Calculated properties

## F⁻ + BFI⁺ ion-pair channel of gas-phase BF₂I under electron impact
B2GP-PLYP-D3(BJ)//ωB97X-D3(BJ) results
remark: not checked against measurements
thermochemical threshold energy at 0 K: 11.06 eV